Calculated properties

Within PET-MAD-S 1.6 (machine-learned potential), Ga4Al4AsSb7 (space group Cm) is found to have a Hill shear modulus of 29.24 GPa, an E_Hill of 73.82 GPa, a VRH Poisson's ratio of 0.262 and an empirically predicted hardness HV of 4.416 GPa. Al12NiCu (space group R-3) was studied in EAM (force field), where its Hill shear modulus equals 35.49 GPa, its E_Hill equals 94.23 GPa, its elastic tensor component C11 equals 143.4 GPa, its elastic tensor component C12 equals 68.86 GPa, its elastic tensor component C13 equals 62.53 GPa and its elastic tensor component C33 equals 144.5 GPa. Within DFT (PBEsol), Cr3KCs2Te6 (space group C2/m) is found to have a Hill shear modulus of 20.94 GPa, an E_Hill of 52.80 GPa, a maximum site-projected spin moment of 3.076 μ_B, a mixing energy relative to CsCrTe2 and KCrTe2 in the R-3m structure of 6.902 meV atom⁻¹, a VRH Poisson's ratio of 0.261 and a longitudinal acoustic velocity (polycrystalline average) of 3.399 km s⁻¹. Within PET-OMat-S (machine-learned potential), VNb2Ge6 (space group C222) is found to have a Hill shear modulus of 88.72 GPa, an E_Hill of 219.4 GPa, a largest normal-mode wavenumber at the simulation cell's Brillouin-zone center of 261.0 cm^-1, a VRH Poisson's ratio of 0.236, a longitudinal acoustic velocity (polycrystalline average) of 5.760 km s⁻¹ and a speed of sound (shear waves, polycrystal) of 3.384 km s⁻¹. Within PET-OMat-S (machine-learned potential), ZnPb3STe3 (space group Amm2) is found to have a Hill shear modulus of 14.20 GPa, an E_Hill of 36.68 GPa, a VRH Poisson's ratio of 0.291, a longitudinal acoustic velocity (polycrystalline average) of 2.648 km s⁻¹, a speed of sound (shear waves, polycrystal) of 1.437 km s⁻¹ and a Debye temperature ΘD from the average sound velocity of 148.5 K. Within r2SCAN meta-GGA, InCs2Br3Cl2 (space group Cm) is found to have a Hill shear modulus of 4.13 GPa, an E_Hill of 10.89 GPa, a mixing energy relative to Cs2InCl5 and Cs2InBr5 in the I4mm structure of 2.504 meV atom⁻¹, a VRH Poisson's ratio of 0.319, a longitudinal acoustic velocity (polycrystalline average) of 2.074 km s⁻¹ and a speed of sound (shear waves, polycrystal) of 1.069 km s⁻¹. Within r2SCAN meta-GGA, NbNO (space group I4_1md) is found to have a Hill shear modulus of 63.80 GPa, an E_Hill of 172.8 GPa, an elastic tensor component C12 of 113.8 GPa, an elastic tensor component C13 of 144.6 GPa, an elastic tensor component C33 of 206.5 GPa and an elastic tensor component C44 of 38.77 GPa. Within DFT (PBEsol), Mg2Hg4S2Te3Se (space group P1) is found to have a Hill shear modulus of 13.83 GPa, an E_Hill of 37.66 GPa, a largest normal-mode wavenumber at the simulation cell's Brillouin-zone center of 339.9 cm^-1, a mixing energy relative to MgHg2STe2 and MgHg2SSe2 in the Cm structure of -3.322 meV atom⁻¹, a VRH Poisson's ratio of 0.362 and a longitudinal acoustic velocity (polycrystalline average) of 3.143 km s⁻¹.